Computed values

Calculations on HfCu6Ga [P4/mmm, No. 123] with PET-OMat-S (machine-learned potential) yield an enthalpy of formation of -0.03 eV atom⁻¹.
Calculations on Co2AlGa2 [P-3m1, No. 164] with hybrid DFT (HSE06) yield an enthalpy of formation of -0.08 eV atom⁻¹.
With PET-MAD-S 1.6 (machine-learned potential), we obtain for ScMgPd6 [P4/mmm, No. 123] a lowest Γ-point phonon frequency excluding acoustic modes (imaginary reported as negative) of 91.86 cm⁻¹.
With r2SCAN50, we obtain for LiCl2 [P-1, No. 2] a calculated electronic band gap of 7.37 eV.
Calculations on Zr4CN3 [R-3m] (at 6 GPa) with r2SCAN+SOC yield a DOS near E_F (about ±0.2 eV) of 0.289 states/eV per atom.
With DFT (PBEsol), we obtain for L12 TiAl3 [Pm-3m] (+1.5% shear strain between [110] and [001]) a lowest Γ-point phonon frequency excluding acoustic modes (imaginary reported as negative) of 261.0 cm⁻¹.
Calculations on CuTaGe [I4/mmm, No. 139] with DFT (PBEsol) (remark: without LO-TO splitting) yield a maximum zone-center phonon frequency (no LO-TO splitting) of 272 cm⁻¹.
With HSE12s, we obtain for BaPdZn2Al [Imm2, No. 44] (external pressure of 2 GPa) a calculated electronic band gap of 0.00 eV.